[transition-state theory on r2SCAN+rVV10] otherwise clean Si(001)-2×1, with its top layer of Ge, reaction SiCl2* → SiCl* + Cl* (decomposition of an adsorbed fragment; the group's Cl moves to a surface Ge atom that is bonded to its site) bridging neighbouring atoms of two dimers in one row (Ge and Ge), 2.36 nm² cell (remark: this method missed its lab check on barriers; the reference surface relaxed to a lower form): log10 of the rate constant in s⁻¹ at 400 °C = 7.3, log10 of the rate constant in s⁻¹ at 600 °C = 8.5, log10 of the rate constant in s⁻¹ at 800 °C = 9.3, log10 of the rate constant in s⁻¹ at 1000 °C = 9.9
[DFT (r2SCAN)] an extra Mo atom in amorphous Ta2O5, charge +3, mean over cells' lowest sites (remark: a learned potential made the glass): net Bader charge of Mo = 1.99 e, spin moment of the whole cell (N↑ − N↓) = 3 μ_B
[ωB97M-V//ωB97X-D3(BJ)] dissociation of ReOF2⁻ into ReF2⁻ and O in the gas phase (remark: not checked against measurements; a ground state's spin is unsure): dissociation energy (T = 0 K) = 6.35 eV
[optB86b-vdW] heterostructure of monolayer BN on polar monolayer CuInP2Se6, polar layer strained into a √7×√7 on 1×1 coincidence cell at 19° rotation, with both its copper side and its dipole facing BN (remark: not checked against measurements): valence band discontinuity (E_v of BN minus E_v of the polar layer) = -0.388 eV, BN VBM with respect to the vacuum level below the polar layer = -6.470 eV
[RPBE-D3//r2SCAN+rVV10] SiH3(NiPr2) adsorption on clean Ia-3 Y2O3(111), not dissociated, surface concentration 0.52E14 cm-2 (remark: not checked against measurements): binding energy to the surface (negative if bound) = -1.38 eV
[RPBE//r2SCAN+rVV10] amorphous HfO2 at zero adsorbate coverage, etch step *OH + *OH → *O + H2O(g) (H2O forming from OH and a neighbouring OH; once the site has reacted with 2 HCl), in-plane supercell area: 1.19 nm2 (remark: not checked against measurements; a better way to the gas may need less; one patch of a glass that a learned potential made): energy of the desorbed gaseous product relative to its adsorbed state = 0.46 eV
[optB88-vdW//rev-vdW-DF2] reaction CH3C(CH3)CHC(CH3)CH3* → Hdmpd* + H* on Ru(0001), Hdmpd: 2,4-dimethyl-1,3-pentadiene (remark: the same calculation in rev-vdW-DF2 missed its lab check): barrier height from the adsorbed reactant to the transition state = 0.50 eV
[a collision-limit estimate on ωB97M-V//PBE0-D3(BJ)] gas-phase reaction In(vinyl)Cl2 → InCl2 + vinyl (remark: not checked against measurements): log10 of the upper-bound first-order rate constant (s⁻¹) in the high-pressure limit at 200 °C = -13.5, log10 of the upper-bound first-order rate constant (s⁻¹) in the high-pressure limit at 300 °C = -7.8, log10 of the upper-bound first-order rate constant (s⁻¹) in the high-pressure limit at 400 °C = -3.9
[DD-RSH-CAM] 2H-MoSe2, Sb_Mo center (remark: this method missed its lab check): acceptor ionization energy (0/-1) = 0.49 eV, trap depth E_c − E_t (0/-1) = 0.89 eV
[r2SCAN ΔSCF on r2SCAN+rVV10 geometries] amorphous SiO2 with 4.1 OH per nm², C atom (in C12H33HfN4; bonded to 3 H and C; C-C 1.52 Å) of reacted Hf(NEtMe)4 (turned into C12H33HfN4 (with H from the slab, on O)), coverage 0.69 per nm² (remark: not checked against measurements; one small patch, and a learned potential made the glass; the surface is metastable, as it has a lower form; other products may be lower): C 1s CLS (ref.: C bonded to 3 H and 1 C in gaseous Hf(NMeEt)4) = 0.06 eV, initial-state part of the C 1s shift (relative to C bonded to 3 H and C in gaseous Hf(NEtMe)4) = 0.58 eV, final-state (screening) part of the C 1s shift (relative to C bonded to 3 H and C in gaseous Hf(NEtMe)4) = -0.52 eV
[rev-vdW-DF2] N/Ti-terminated TiN(100) with adsorbed Ti(NH)F3 (remark: this method missed its lab check): formation energy taking Ti(s), HF(g), NH3(g) and H2(g) as the reference states = -7.32 eV
[DFT (r2SCAN)] low-density a-InGaZnO4 (ρ = 5.24 g/cm³), O atom (bonded to 1 In, 1 Ga and 1 Zn; 3.63 Å from the defect) at an O vacancy (charge 0; the missing O was bonded to 2 In and 2 Zn; nearest metals In at 1.8 Å, In at 2.2 Å, Zn at 2.5 Å and Zn at 2.6 Å) (remark: such values missed their lab check; a learned potential made the glass): ¹⁷O quadrupole coupling C_Q (eQV_zz/h) = 5.06 MHz, EFG asymmetry parameter η = 0.40
[DFT (r2SCAN)] amorphous In-Ga-Zn oxide (In:Ga:Zn = 4:1:1), O atom (bonded to 3 In and 1 Ga; to 4 In without the defect; 3.78 Å from the defect) at an O vacancy (charge +2; the missing O was bonded to 3 In and 1 Ga; nearest metals In at 2.2 Å, In at 2.3 Å, In at 2.4 Å, Ga at 2.4 Å and In at 3.1 Å) (remark: such values missed their lab check; a learned potential made the glass): ¹⁷O quadrupole coupling C_Q (eQV_zz/h) = -2.24 MHz, EFG asymmetry parameter η = 0.20
[PBE0-D3(BJ)//ωB97X-D3(BJ)] gas-phase ion-pair formation e⁻ + AcOEt → CH3C(O)OCH2⁺ + CH3⁻ + e⁻, parent molecule: ethyl acetate (remark: not checked against measurements): thermochemical threshold at 0 K = 11.12 eV
[PBE0-D3(BJ)] gas-phase reaction Ir(MeCp)(C2H4)2 → Ir(MeCp)(C2H4) + C2H4 (remark: not checked against measurements): reaction enthalpy for bond cleavage at 298 K = 206.6 kJ/mol, entropy of reaction, ΔS_rxn (T = 298 K, P = 1 bar) = 173 J/(mol K)
[DFT (r2SCAN)] RuSi (space group Pm-3m), free-standing 0.93 nm diameter [100] nanowire, 16 atoms per repeat, as Ru8Si8 (remark: magnetic here, unlike the bulk, perhaps spuriously; functionals differ widely on its moments; its moments gain little, and may vanish with more k-points): highest atom-resolved magnetic moment = 0.13 μ_B, lowest site magnetic moment (largest moment taken as positive) = 0.00 μ_B, summed site magnetic moments Σm_i per 16-atom cell = 0.66 μ_B